DFT results

## amorphous HfO$_2$ film surface with an areal OH density of 6.7/nm², (cyclopentadienyl)tris(dimethylamido)hafnium adsorbed on a full inhibitor layer of aniline (bound by aniline + OH* → C6H6N* + H2O; 4.2 per nm²), less one molecule per cell,, 1.19 nm² cell
transition-state theory on r2SCAN+rVV10 results
remark: not checked against measurements; one patch of a glass that a learned potential made; with estimated vibrations
Arrhenius E$_a$ for molecular desorption at 250 °C: 0.70 eV
log10 of the frequency factor for molecular desorption in s⁻¹ at 250 °C: 19.1
decadic logarithm of the molecular desorption rate constant in s⁻¹ at 150 °C: 10.8
decadic logarithm of the molecular desorption rate constant in s⁻¹ at 250 °C: 12.4